Simulation summary

With HSE06 on r2SCAN geometries, we obtain for a Zn atom (bonded to 4 O at 1.90 to 2.01 Å) in amorphous InGaZnO4 (defect-free, quenched sample 6) (remark: such values missed their lab check; a learned potential made the glass) a ⁶⁷Zn NMR quadrupolar coupling parameter C_Q of -21.4 MHz.